{"formula": "ordered Hf0.5Zr0.5O2", "sg": "P21", "case": "N interstitial (N_i), atomically ordered alloy", "xc": "r²SCAN", "nearest-neighbour N–O distance, charge state +2 [Å]": 1.32}